## TS of the protolysis SiH<sub>2</sub>I<sub>2</sub>(g) + CH<sub>3</sub>C(O)OH(g) → SiH<sub>2</sub>IOC(CH<sub>3</sub>)(O)(g) + HI(g), singlet path
ωB97X-D3(BJ) results
Si···I separation in the bond undergoing cleavage: 2.64 Å
MBO of the breaking Si–I bond: 0.81
H···O separation in the bond undergoing cleavage: 1.00 Å
MBO of the breaking H–O bond: 0.83
Si-O distance (forming bond): 1.86 Å
Mayer's bond order for the nascent silicon-oxygen bond: 0.65